Crystal	Space group	Case	Theory	Average Si–O bond length over 3 bonds to the defect Si [angstrom]
monoclinic HfO2	P21/c	Si on Hf's site next to Ta on Hf's site, charge 0, C1 symmetry	PBEsol at r²SCAN's lattice	1.701
monoclinic zirconium oxide	-	Si–Nb defect pair (Si_Zr–Nb_Zr), charge +1, C1 symmetry	PBEsol at r²SCAN's lattice	1.674